Simulation summary

isolated Pt atom adsorbed at the B-type ledge of Hf(0001) (triangular microfacet geometry) / transition-state theory on PBEsol (remark: the same calculation in r2SCAN+rVV10 missed its lab check on barriers) / k_hop,down per path (T = 25 °C): 1.1e-14 s⁻¹ / k_hop,down per path (T = 100 °C): 2.1e-09 s⁻¹ / k_hop,down per path (T = 250 °C): 0.0023 s⁻¹ / k_hop,down per path (T = 400 °C): 5.0 s⁻¹
a single Sn adatom at a B step (with a triangular microfacet) of Ru(0001) / transition-state theory on RPBE with PBEsol's prefactor (remark: the same calculation in r2SCAN+rVV10 missed its lab check on barriers) / k_hop,down per path (T = 25 °C): 6100 s⁻¹ / k_hop,down per path (T = 100 °C): 270000 s⁻¹ / k_hop,down per path (T = 250 °C): 2e+07 s⁻¹ / k_hop,down per path (T = 400 °C): 2.2e+08 s⁻¹
a single Al adatom at a close-packed step of Pt(100) / transition-state theory on RPBE with r²SCAN+rVV10's prefactor (remark: the same calculation in r2SCAN+rVV10 missed its lab check on barriers) / k_hop,down per path (T = 25 °C): 1.6e-07 s⁻¹ / k_hop,down per path (T = 100 °C): 0.0015 s⁻¹ / k_hop,down per path (T = 250 °C): 49 s⁻¹ / k_hop,down per path (T = 400 °C): 15000 s⁻¹
single Fe adatom at a type-A step edge (square microfacet) of Co(0001) / transition-state theory on r²SCAN+rVV10 with RPBE's prefactor (remark: this method missed its lab check on barriers) / k_hop,down per path (T = 25 °C): 1.6e-07 s⁻¹ / k_hop,down per path (T = 100 °C): 0.0012 s⁻¹ / k_hop,down per path (T = 250 °C): 28 s⁻¹ / k_hop,down per path (T = 400 °C): 7600 s⁻¹